compound, system, method, remark, nuclear quadrupole coupling constant C_Q of ⁷¹Ga [MHz]
amorphous InGaZnO4 of low density (4.75 g/cm³), "Ga atom (bonded to 4 O; 3.61 Å from the defect) at an O vacancy (charge 0; the missing O was bonded to 1 In and 2 Zn; nearest metals In at 2.0 Å, Zn at 2.2 Å, Zn at 2.6 Å, Ga at 3.1 Å and Ga at 3.3 Å)", LAK on r2SCAN geometries, such values missed their lab check; a learned potential made the glass; includes a lasting rearrangement of the glass, 19.0